Crystal; Symmetry; System; Theory; Remark; Result; experiment
Sc₃PtZn₂; #164; -; MS-B86bl; -; formation energy per atom -0.71 eV atom⁻¹; -
L12 AuCu₃; #221; -; PBEsol; -; "lattice parameter a 3.731 angstrom; crystallographic density D_x 12.39 g/cm^3; average nearest-neighbor distance ⟨d_NN⟩ 2.638 angstrom"; a = 3.749 Å (Cu3Au I, single crystal, 298 K, X-ray diffraction)
TlAu₂PO₄; #121; on the lattice of KAu2PO4; r²SCAN; -; "absorption edge at α = 10 μm⁻¹ 2.208 eV; R(589 nm) 25.27 %; RI at 589 nm 2.995; extinction coefficient at 589 nm 0.266; RI at 193 nm 2.227; extinction coefficient at 193 nm 1.124"; -
ScInAl₂O₆; #164; -; GW (G₀W₀@PBE); -; calculated direct gap E_g,dir 4.947 eV; -
CrOBrCl₃; #1; on the lattice of MoOBrCl3; rev-vdW-DF2; -; magnetic moment 0.05 μ_B/atom; -
NiPtCo₆; #129; -; EAM (force field); -; "single-crystal elastic constant C44 96.41 GPa; Poisson's ratio (Voigt–Reuss–Hill average) 0.354; polycrystalline longitudinal sound velocity 4.883 km s⁻¹; v_t (polycrystal) 2.320 km s⁻¹; θ_D from elastic constants 344.5 K"; -
TiSn₃S₇Se; #160; -2% uniaxial strain along [0001]; PBEsol; doubtful: the gap is so narrow that the bands may be inverted; electron band mass 0.66 m₀; -
CuAs₂O₆; #2; -2.4% uniaxial strain along [010], other dimensions held; rev-vdW-DF2; -; "highest spin moment of any atom 0.568 Bohr magnetons; E_strain 4.903 meV per atom; uniaxial stress (tension positive) -4.471 GPa"; -
K₂Cd₂STeSe; #8; +1.5% biaxial strain in the (001) plane, other dimensions held; r²SCAN; -; electron band mass 0.23 m₀; -
Mo₂Re₂S₃Te₅; #156; -; vdW-DF-cx; -; "density of states within about 0.4 eV of the Fermi energy 0.486 states/eV per atom; electron spin polarization in an energy window around E_F 3.55 %; highest spin moment of any atom 0.197 Bohr magnetons"; -
Cs₂LiRhF₆; #164; +2% uniaxial strain along [11-20], other dimensions held; DD-r2SCANH; -; calculated VBM–CBM gap 7.88 eV; -
LaLuSbBi; #160; -; PBEsol; -; calculated VBM–CBM gap 0.00 eV; -